Computed values

According to LAK on r2SCAN geometries, an O atom (bonded to 1 In and 2 Ga at 1.84 to 2.15 Å) in amorphous In-Ga-O with In:Ga = 1:5 (defect-free, melt-quenched sample 7) (remark: such values missed their lab check; a learned potential made the glass) has a ¹⁷O quadrupole coupling C_Q (eQV_zz/h) of 5.03 MHz. According to r2SCAN meta-GGA, an O atom (neighbours Ga at 1.93 Å (which has 4 O), Ga at 2.01 Å (4 O), Zn at 2.10 Å (4 O), Zn at 2.12 Å (4 O); 2.54 Å from the defect) at an O vacancy (charge +2; the missing O was bonded to 2 Ga and 1 Zn; nearest metals Ga at 2.0 Å, Ga at 2.4 Å, Zn at 2.9 Å, Ga at 3.0 Å and Zn at 3.7 Å) in amorphous Ga-Zn oxide (Ga:Zn = 2:1) (remark: such values missed their lab check; a learned potential made the glass; includes a lasting rearrangement of the glass) has a ¹⁷O quadrupole coupling C_Q (eQV_zz/h) of 2.40 MHz and a η<sub>Q</sub> of 0.43. According to HSE06 on r2SCAN geometries, an O atom (bonded to 3 Ga; 3.77 Å from the defect) at interstitial H (charge -1; as a hydroxyl; nearest metals Zn at 2.2 Å, Ga at 2.5 Å, Zn at 2.5 Å, Zn at 2.7 Å and Ga at 3.0 Å) in amorphous Ga-Zn-O with Ga:Zn = 1:1 (remark: such values missed their lab check; a learned potential made the glass; metals trap two of the electrons) has a ¹⁷O quadrupole coupling C_Q (eQV_zz/h) of 6.33 MHz. At the LAK on r2SCAN geometries level, an O atom (bonded to 3 In and 1 Zn; 2.85 Å from the defect) at interstitial H (charge -1; as a hydroxyl; nearest metals In at 2.4 Å, Zn at 2.5 Å, In at 2.7 Å, In at 2.9 Å and In at 2.9 Å) in amorphous In-Zn-O with In:Zn = 5:1 (remark: such values missed their lab check; a learned potential made the glass; it may ionize in a larger cell; metals trap two of the electrons, and in HSE06 such forms are almost never as stable as charge +1) shows a ¹⁷O quadrupole coupling C_Q (eQV_zz/h) of 2.56 MHz. At the LAK on r2SCAN geometries level, an O atom (bonded to 1 In, 1 Ga and 1 Zn; 2.54 Å from the defect) at an O vacancy with one H 2.2 Å away (charge -1; as H on metal; the missing O was bonded to 1 In, 1 Ga and 2 Zn; the metals nearest to the vacant site are Ga at 1.7 Å, Zn at 1.8 Å, Zn at 2.3 Å, In at 2.4 Å and Zn at 2.9 Å) in amorphous InGaZnO<sub>4</sub> generated with a cooling rate of 3 K/ps (remark: such values missed their lab check; a learned potential made the glass; metals trap two of the electrons, and in HSE06 such forms are almost never as stable as charge +1) shows a ¹⁷O quadrupole coupling C_Q (eQV_zz/h) of 4.81 MHz. At the LAK on r2SCAN geometries level, an O atom (bonded to 2 In and 1 Ga; 3.44 Å from the defect) at an O vacancy holding one H (charge -1; as H on metal; the missing O was bonded to 3 Ga; nearest metals Ga at 2.0 Å, Ga at 2.0 Å, Ga at 2.6 Å, In at 3.2 Å and Ga at 3.3 Å) in amorphous In-Ga-O with In:Ga = 1:2 (remark: such values missed their lab check; a learned potential made the glass; metals trap two of the electrons, and in HSE06 such forms are almost never as stable as charge +1) shows a ¹⁷O quadrupole coupling C_Q (eQV_zz/h) of 4.92 MHz. According to LAK on r2SCAN geometries, an O atom (bonded to 3 In and 1 Zn; 3.16 Å from the defect) at an O vacancy holding one H (charge -1; as H on metal; the missing O was bonded to 2 In and 1 Zn; nearest metals In at 1.4 Å, In at 2.0 Å, Zn at 3.1 Å, Zn at 3.2 Å and In at 3.7 Å) in amorphous In-Zn-O with In:Zn = 2:1 (remark: such values missed their lab check; a learned potential made the glass; metals trap two of the electrons, and in HSE06 such forms are almost never as stable as charge +1; includes a lasting rearrangement of the glass) has a ¹⁷O quadrupole coupling C_Q (eQV_zz/h) of 2.19 MHz. At the r2SCAN meta-GGA level, an O atom (bonded to 2 In and 1 Ga; 2.46 Å from the defect) at an O vacancy with one H 3.3 Å away (charge -1; as H on metal; the missing O was bonded to 1 In and 2 Ga; the metals nearest to the vacant site are In at 1.5 Å, Ga at 1.7 Å, Ga at 2.7 Å, Ga at 3.5 Å and In at 3.7 Å) in amorphous In-Ga-O with In:Ga = 1:1 (remark: such values missed their lab check; a learned potential made the glass; metals trap two of the electrons, and in HSE06 such forms are almost never as stable as charge +1) shows a ¹⁷O quadrupole coupling C_Q (eQV_zz/h) of 4.50 MHz and a η<sub>Q</sub> of 0.67. At the HSE06 on r2SCAN geometries level, an O atom (bonded to 2 Ga and 1 Zn; 3.32 Å from the defect) at interstitial H (charge -1; as a hydroxyl; nearest metals Ga at 2.5 Å, In at 2.7 Å, In at 2.8 Å, In at 3.2 Å and Ga at 3.2 Å) in amorphous In-Ga-Zn-O (In:Ga:Zn = 1:4:1) (remark: such values missed their lab check; a learned potential made the glass; metals trap two of the electrons, and in HSE06 such forms are almost never as stable as charge +1) shows a ¹⁷O quadrupole coupling C_Q (eQV_zz/h) of 4.05 MHz. At the r2SCAN with semicore states level, an O atom (bonded to 4 Zn at 1.97 to 2.05 Å) in amorphous In-Zn-O with In:Zn = 1:5 (defect-free, melt-quenched sample 5) (remark: such values missed their lab check; a learned potential made the glass) shows a ¹⁷O quadrupole coupling C_Q (eQV_zz/h) of 4.34 MHz. At the HSE06 on r2SCAN geometries level, an O atom (bonded to 3 Ga; 3.76 Å from the defect) at interstitial H (charge +1; as a hydroxyl; nearest metals Ga at 2.4 Å, Ga at 2.4 Å, Ga at 2.8 Å, Zn at 2.9 Å and Ga at 3.0 Å) in amorphous Ga-Zn-O with Ga:Zn = 5:1 (remark: such values missed their lab check; a learned potential made the glass) shows a ¹⁷O quadrupole coupling C_Q (eQV_zz/h) of 5.52 MHz. According to r2SCAN meta-GGA, an O atom (bonded to 1 In and 2 Ga; 4.00 Å from the defect) at an O vacancy holding one H (charge +1; as H on metal; the missing O was bonded to 1 In, 1 Ga and 1 Zn; nearest metals In at 1.7 Å, Zn at 2.1 Å, Ga at 2.4 Å, In at 3.2 Å and In at 3.4 Å) in amorphous In-Ga-Zn-O (In:Ga:Zn = 2:3:1) (remark: such values missed their lab check; a learned potential made the glass; includes a lasting rearrangement of the glass) has a ¹⁷O quadrupole coupling C_Q (eQV_zz/h) of 4.14 MHz and a η<sub>Q</sub> of 0.59. According to LAK on r2SCAN geometries, an O atom (bonded to 4 In; 3.06 Å from the defect) at an O vacancy (charge 0; the missing O was bonded to 3 In; nearest metals In at 2.1 Å, In at 2.2 Å, In at 2.8 Å, In at 3.6 Å and In at 3.6 Å) in amorphous In-Ga-Zn-O (In:Ga:Zn = 10:1:1) (remark: such values missed their lab check; a learned potential made the glass; it may ionize in a larger cell; includes a lasting rearrangement of the glass) has a ¹⁷O quadrupole coupling C_Q (eQV_zz/h) of 2.90 MHz. According to LAK on r2SCAN geometries, an O atom (bonded to 3 In; to 4 In without the defect; 2.99 Å from the defect) at interstitial H (charge -1; as a hydroxyl; nearest metals In at 2.6 Å, In at 2.6 Å, In at 2.8 Å, In at 2.9 Å and In at 3.3 Å) in amorphous In-Ga-O with In:Ga = 2:1 (remark: such values missed their lab check; a learned potential made the glass; metals trap two of the electrons, and in HSE06 such forms are almost never as stable as charge +1) has a ¹⁷O quadrupole coupling C_Q (eQV_zz/h) of 2.24 MHz. According to r2SCAN with semicore states, an O atom (bonded to 4 In at 2.13 to 2.29 Å) (the lower in coupling of 2 such) in non-crystalline In<sub>2</sub>O<sub>3</sub> (defect-free, melt-quenched sample 7) (remark: such values missed their lab check; a learned potential made the glass) has a ¹⁷O quadrupole coupling C_Q (eQV_zz/h) of -1.98 MHz. At the r2SCAN meta-GGA level, an O atom (bonded to 4 Zn; 2.76 Å from the defect) at an O vacancy (charge +2; the missing O was bonded to 1 Ga and 3 Zn; nearest metals Zn at 2.3 Å, Zn at 2.8 Å, Zn at 3.3 Å, Zn at 3.3 Å and Zn at 3.6 Å) in amorphous Ga-Zn-O with Ga:Zn = 1:2 (remark: such values missed their lab check; a learned potential made the glass; includes a lasting rearrangement of the glass) shows a ¹⁷O quadrupole coupling C_Q (eQV_zz/h) of 2.10 MHz and a η<sub>Q</sub> of 0.54.